Hf-doped Σ3 (112)[1-10] symmetric tilt grain boundary of fcc Cu, solute on the Cu site 2.0 Å away from the interface plane, boundary area of 0.63 nm² per solute atom by DFT (r2SCAN) (remark: this method missed its lab check) -> segregation energy ΔE<sub>seg</sub> from a bulk Cu substitutional site (negative if bound) 0.07 eV